{"formula": "Si vacancy with added 4 H near the interface of Si₂N₂O on Si(001)", "case": "3.5 Å from interface 1 on the Si side", "xc": "r²SCAN", "remark": "one site in one model; this method missed its lab check", "Si-H bond length, charge state 0 [angstrom]": 1.486, "harmonic Si-H stretch frequency at charge 0 [1/cm]": 2205, "anharmonic ν̃(Si–H) stretch, charge state 0 [1/cm]": 2136, "harmonic vibrational frequency of the Si-D stretch, charge 0 [1/cm]": 1587, "anharmonically corrected Si-D stretch wavenumber for charge state 0 [1/cm]": 1551}